clean W(110), Zr atom (in C8H23N4Zr; bonded to H and 4 N, and to 2 W of the surface) of reacted Zr(NMe2)4 (split into C8H23N4Zr (on W) and H (on W)), 0.88 nm⁻² coverage by r²SCAN+rVV10 (remark: other products may be lower) -> Zr–H bond length 2.00 Å, shortest Zr–N bond 2.09 Å, distance from Zr to its farthest bonded N neighbor 2.50 Å, distance from Zr to the nearest surface W atom 2.94 Å, length of the longest bond from zirconium to surface tungsten 3.58 Å, height h above the top non-H atom of the adsorbate-free slab 2.6 Å